CaLa2O2 (I4/mmm) / HSE06 hybrid DFT / theoretical band-gap energy: 0.00 eV